Calculated properties

- wurtzite gallium nitride, Ga-site vacancy, charge -2, spin 1/2, about Cs symmetry, nucleus: Ga with 4 N at 1.92 to 1.96 Å, 1.92 Å from the atom with the most spin, mean of 2 alike: PBEsol on HSE06 geometries (remark: the isotropic part lacks core polarization) isotropic ⁶⁹Ga hyperfine coupling a -73.9 MHz, axial ⁶⁹Ga hyperfine coupling b (A∥ = a + 2b) 1.08 MHz